Calculated properties

Within r2SCAN+rVV10, the (0001) surface of BeF2 in R-3m is found to have a surface energy γ of 0.21 J m-2.
Within r2SCAN+U, double perovskite Sr$_{2}$CoNbO$_{6}$ in #225 is found to have a volume of 11.7 A^3/atom.
Li$_{48}$MoO$_{22}$N in #6 was studied in r2SCAN, where its E$_{form}$ equals -1.65 eV/atom.
Within r2SCAN+rVV10, CsSbSe$_{3}$ in #4 is found to have a net magnetic moment μ of 0.00 μ_B/atom.
Within r2SCAN, the (041) surface of SrRhSn4 in Cmcm is found to have a work function Φ of 3.82 eV.
Within G₀W₀@r2SCAN, K$_{3}$TeF in #221 is found to have a calculated G₀W₀ gap of 4.70 eV.
Ag$_{6}$GeO$_{4}$(SO$_{4}$) in #141 was studied in r2SCAN, where its bulk modulus equals 80 GPa.
Within r2SCAN, CuZn14Ga3Al6TaV7N32 in P1 is found to have a bulk modulus of 180 GPa.
Within r2SCAN, Zn$_{14}$InGa$_{3}$O$_{20}$ in #11 is found to have a volumetric mass density of 5.86 g/cc, an E$_{compound}$ − E$_{competing}$ phases of 27 meV per atom and an atomisation energy per atom of 4.05 eV/atom.
CuGaAl in #216 was studied in RPA on RPBE's orbitals, for r2SCAN's lowest face, where its surface formation energy calculated within the random-phase approximation (RPA) equals 1.39 J m-2.
The (001) surface of Sc6Hf8N15 in I4/m (slab: large) was studied in r2SCAN, where its hydrogen adsorption energy calculated with the r²SCAN functional equals 0.12 eV.
Within r2SCAN+D4, 4Hb-TaSe$_{2}$ in #194 is found to have a volumetric mass density of 8.37 g/cc, an E$_{compound}$ − E$_{competing}$ phases of 14 meV per atom and a density of states at the Fermi energy of 0.45 per eV per atom. In the lab, TaSe2 (α) shows a density of 8.6 g/cm³.
Within r2SCAN, the (0001) surface of Co4SiSb2 in P63/mmc is found to have a work function Φ of 3.70 eV.
the Mo$_{3}$S$_{3}$Br(11$\bar{2}$3) surface in #148 was studied in r2SCAN, where its surface energy γ equals 0.44 J m-2.
Within RPBE, the (110) surface of YNi4Ge in Cccm (remark: on the Y2NiGe side of (110), nearest to Ni) is found to have a dissociative adsorption barrier of gas-phase N$_{2}$ (RPBE) of 0.32 eV, a dissociation barrier of adsorbed N$_{2}$ (RPBE) of 1.20 eV, a N$_{2}$ dissociation TS energy (RPBE) of 0.32 eV and a dissociative chemisorption energy of N$_{2}$ with fragments on neighbouring sites at the RPBE level of -0.40 eV.
the Ho$_{3}$Pt$_{2}$(100) surface in #127 was studied in r2SCAN, where its work function Φ equals 3.16 eV.